Calculated properties

compound  case  functional  remark  mean effective coordination number of Sn  mean bond length of Sn [Å]  mean Bader charge of Sn [e]  mean change in the bond vectors far from the dopants [Å]
a free-standing (001) film of 6 cation layers cut from polar orthorhombic (Pca21) ZrO2  polar axis c, 1×2 cell, with 2 × (OH⁻ added on the positive face and H⁺ added on the negative face), doped with 1 Sn for Zr per 53 Å² cell, dopants in the middle layers  r2SCAN+rVV10  not checked against measurements  6.0  2.093  2.56  0.01